First-principles data

1. Sc3GaS [Pnma]: r²SCAN average Sc Bader charge 1.33 e, average Ga Bader charge -2.19 e, average S Bader charge -1.79 e
2. Cu2FeInTe4 [I-4]: r2SCAN+rVV10 average Cu Bader charge 0.22 e, average Fe Bader charge 0.77 e, average In Bader charge 0.80 e, average Te Bader charge -0.50 e